Simulation summary

[rev-vdW-DF2] SnPdSe₄ (space group P2/m): density of states within about 0.2 eV of the Fermi energy = 0.256 states/eV per atom